DFT results

r²SCAN gives Ca2Hf3S8 [C2/m] a ΔE(VB1–VB2) of 0.03 eV.

r²SCAN+rVV10 predicts that RbCaHgBr5 [C2/c] has a distance to the convex hull of 43 meV per atom, a cohesive energy of the solid of 2.95 eV per atom, a density of 4.25 g/cm^3 and a DFT+SOC formation energy of -1.545 eV per atom.

r²SCAN predicts that tetragonal Ba₄CaZr₅O₁₅ [P4/m] has a m_e* in the ab plane of 0.56 mₑ and an electron m* (∥ c) of 0.58 mₑ.

r²SCAN gives orthorhombic Sc₂GaB₂ [Cmmm] a λ at the reflectance dip of 670 nm and a reflectance at the local minimum of the reflection spectrum of 42 %.

r²SCAN gives orthorhombic ZrPtIn₂ [Cmcm] a Zr 4d orbital occupancy per atom of 3.0, a band center ε_4d − E_F of occupied Zr states of -2.23 eV, a Pt 5d orbital occupancy per atom of 8.9, a band center ε_5d − E_F of occupied Pt states of -4.05 eV, an In 5s orbital occupancy per atom of 1.0 and a band center ε_5s − E_F of occupied In states of -6.78 eV.

r²SCAN+rVV10 gives BaPbSnCl6 [P42nm] an average QTAIM atomic volume of Ba of 28.0 Å³, an average QTAIM atomic volume of Pb of 24.7 Å³, an average QTAIM atomic volume of Sn of 22.6 Å³ and an average QTAIM atomic volume of Cl of 36.6 Å³.

HSE06 gives C12H8Br2MnN4 [Pnnm] a theoretical VBM–CBM gap of 2.77 eV.

r²SCAN predicts that Y2Ir3PtSi4 [P-4m2] has a D(E_F) of 0.34 per eV per atom.

r²SCAN gives tetragonal Ag₄TeS₄ [I4/m] a CIELAB lightness L* of 57, a CIE 1976 a* coordinate of 1, a CIE b* of -3 and a chroma C* of 3.

r²SCAN predicts that monoclinic Zr₆As₂N [C2/m] has a N 2p orbital occupancy per atom of 4.1 and a band center ε_2p − E_F of occupied N states of -4.91 eV.

r²SCAN predicts that orthorhombic Sb₅O₆(PO₄) [P2₁2₁2₁] has an electron effective mass along b of 1.3 mₑ, a m_e*[100] of 3.0 mₑ and an electron m* (∥ c) of 22 mₑ.

r²SCAN+rVV10 gives Sn2I3Br [P-3m1] a mean atomic volume of 39.2 Å3/atom.